Simulation summary

Calculations on a neutral Mg-site vacancy (V_Mg) in MgPd2As in Pnma (supercell of 32 atoms) with DFT-r2SCAN yield a mean outward displacement of first-shell atoms from the defect site of 0.016 Å and a maximum host-atom displacement Δr_max of 0.149 Å.

With DFT-PBEsol, we obtain for neutral antisite Cu on the Ca sublattice (Cu_Ca) (15-fold site) in Ca3Cu8Ga3 in P-1 (supercell of 28 atoms) a mean outward displacement of first-shell atoms from the defect site of -0.132 Å and a maximum host-atom displacement Δr_max of 0.908 Å.

With DFT-r2SCAN, we obtain for a neutral Sc vacancy in ScSeS in C2/m (36-atom cell) a mean outward displacement of first-shell atoms from the defect site of 0.011 Å and a maximum host-atom displacement Δr_max of 0.262 Å.

With r²SCAN+D3(BJ), we obtain for a neutral Te-site vacancy (V_Te) (site 3 of 5) in In2Sb2SeTe5 in Cm (supercell of 30 atoms) a mean outward displacement of first-shell atoms from the defect site of -0.086 Å and a maximum host-atom displacement Δr_max of 0.417 Å.

With DFT-r2SCAN, we obtain for a neutral S vacancy (site 3 of 4) in Cd4ZnS4Se in Cm (30-atom cell) a mean outward displacement of first-shell atoms from the defect site of -0.312 Å and a maximum host-atom displacement Δr_max of 0.491 Å.

Calculations on a neutral Ir-site vacancy (V_Ir) in YIrZn in Cmcm (supercell of 36 atoms) with DFT-r2SCAN yield a mean outward displacement of first-shell atoms from the defect site of 0.030 Å and a maximum host-atom displacement Δr_max of 0.101 Å.

Calculations on a neutral Pd-site vacancy (V_Pd) (site 3 of 5) in ScPd14Au in P4/mmm (supercell of 32 atoms) with DFT-r2SCAN yield a mean outward displacement of first-shell atoms from the defect site of -0.039 Å and a maximum host-atom displacement Δr_max of 0.047 Å.

Calculations on a neutral Ti-site vacancy (V_Ti) (7-fold site) in Ti5Sn4 in P63/mcm (supercell of 36 atoms) with DFT-r2SCAN yield a mean outward displacement of first-shell atoms from the defect site of -0.103 Å and a maximum host-atom displacement Δr_max of 0.240 Å.

With DFT-r2SCAN, we obtain for a neutral W-on-Mo antisite in TaWMo2 in P4/mmm (32-atom cell) (remark: doubtful: the result may have an error that comes from the set-up or the analysis) a mean outward displacement of first-shell atoms from the defect site of 0.001 Å.

With DFT-r2SCAN, we obtain for a neutral Mg-on-Ru antisite (4-fold site) in MgRu6As4 in P-6m2 (33-atom cell) a mean outward displacement of first-shell atoms from the defect site of 0.111 Å and a maximum host-atom displacement Δr_max of 0.186 Å.

Calculations on a neutral Se-site vacancy (V_Se) (next to 3 Cr) in Cr3GaTiSe8 in R3m (supercell of 26 atoms) with DFT-r2SCAN yield a mean outward displacement of first-shell atoms from the defect site of 0.081 Å and a maximum host-atom displacement Δr_max of 0.081 Å.

Calculations on neutral antisite La on the Ca sublattice (La_Ca) in Ca2LaFeO6 in R-3 (supercell of 40 atoms) with DFT-r2SCAN (remark: not the ground state) yield a mean outward displacement of first-shell atoms from the defect site of -0.007 Å and a maximum host-atom displacement Δr_max of 0.161 Å.